Task: estimate the HSE06 on r2SCAN geometries result for an O atom (bonded to 1 Ga and 3 Zn; 3.10 Å from the defect) at an O vacancy (charge 0; the missing O was bonded to 2 In, 1 Ga and 1 Zn; nearest metals Ga at 1.4 Å, In at 2.0 Å, Zn at 2.5 Å, In at 2.7 Å and Zn at 3.2 Å) in non-crystalline InGaZnO4 (remark: such values missed their lab check; a learned potential made the glass).
Answer: NQCC C_Q for ¹⁷O -4.14 MHz